| Formula | Space group | Case | Method | Result |
|---|---|---|---|---|
| PdAuIn4 | #123 | - | PET-OMat-S (machine-learned potential) | volume per atom 23.6 Å^3/atom |
| SrRu2SiP | #107 | - | PET-MAD-S 1.6 (machine-learned potential) | isotropic shear modulus μ (Hill approximation) 60.02 GPa; polycrystalline Young's modulus (Hill) 139.9 GPa; elastic constant C11 216.5 GPa; elastic constant C12 70.76 GPa; elastic constant C13 35.37 GPa; elastic constant C33 57.21 GPa |
| B1 gallium(III) nitride | - | Pt on the Ga site, 1-in-27 replacement | r2SCAN | substitutional energy 3.27 eV |
| (11-20)-oriented IrRhCoNi surface | #160 | slab thickness = 6.6 Å | HSE06 | calculated energy band gap 0.00 eV |
| CuZnGaS3 | Cm | - | PET-OMat-S (machine-learned potential) | volume per atom 19.5 Å^3/atom |
| (010)-oriented HfAu5 surface | #65 | slab thickness = 12.0 Å | r2SCAN+SOC | mean density of states in a window of roughly ±0.2 eV centred on EF 0.495 states/eV per atom |
| Ti8CN3 | #115 | O on the N site (site 1 of 2), 1-in-6 replacement | optPBE-vdW | mean density of states in a window of roughly ±0.4 eV centred on EF 0.546 states/eV per atom |
| Sr3Pd3Si | #2 | neutral missing Si atom, supercell of 28 atoms | r2SCAN | mean outward NN displacement Δr around the defect 0.183 Å; largest displacement of a host atom 0.515 Å |